Calculated properties

| compound | system | theory | remark | log10 of the pseudo-first-order rate constant in s⁻¹ at 100 Pa of co-reactant and 200 °C | log10 of the pseudo-first-order rate constant in s⁻¹ at 100 Pa of co-reactant and 300 °C | log10 of the pseudo-first-order rate constant in s⁻¹ at 100 Pa of co-reactant and 400 °C |
|---|---|---|---|---|---|---|
| gas-phase reaction WCl6 + NH3 → WCl5(NH2) + HCl | - | transition-state theory on r²SCAN-D4//PBE0-D3(BJ) | not checked against measurements; the barrier from the reactants' complex may be much higher | -4.9 | -3.5 | -2.6 |
| gas-phase reaction Ta(OtBu)5 + H2O → Ta(OH)(OtBu)4 + tBuOH | - | transition-state theory on r²SCAN-D4//PBE0-D3(BJ) | not checked against measurements; the saddle lies below the separated products; the reactants first form a complex; the barrier from the reactants' complex may be much higher | 4.6 | 4.1 | 3.7 |
| gas-phase reaction Li(dmap) + H2O → Li(OH) + Hdmap | dmap: 1-dimethylamino-2-propoxo | transition-state theory on PBE0-D3(BJ) | not checked against measurements; the saddle lies below the separated products; the reactants first form a complex; the barrier from the reactants' complex may be much higher | 2.3 | 3.2 | 3.8 |
| gas-phase reaction B(OEt)3 + H2O → B(OH)(OEt)2 + EtOH | - | transition-state theory on r²SCAN-D4//PBE0-D3(BJ) | not checked against measurements; the barrier from the reactants' complex may be much higher | -7.0 | -5.4 | -4.3 |
| the gas-phase reaction SiMe3(NHSiMe3) + HF → SiMe2F(NHSiMe3) + CH4 | - | transition-state theory on r²SCAN-D4//PBE0-D3(BJ) | not checked against measurements; the barrier from the reactants' complex may be much higher | -9.6 | -7.6 | -6.1 |
| gas-phase reaction Hf(MeCp)2Me(OMe) + NH3 → Hf(MeCp)2Me(NH2) + MeOH | - | transition-state theory on CCSD(T)//ωB97M-V | not checked against measurements; the barrier from the reactants' complex may be much higher | -7.6 | -6.0 | -4.9 |
| the gas-phase reaction MoOF3 + SiH4 → Mo(O)HF2 + SiH3F | - | transition-state theory on PBE0-D3(BJ) | not checked against measurements | 0.2 | 0.5 | 0.8 |
| the gas-phase reaction Y(OiPr)3 + NH3 → Y(NH2)(OiPr)2 + iPrOH | - | transition-state theory on r²SCAN-D4//PBE0-D3(BJ) | not checked against measurements; the saddle lies below the separated products; the reactants first form a complex; the barrier from the reactants' complex may be much higher | -0.9 | 0.7 | 1.8 |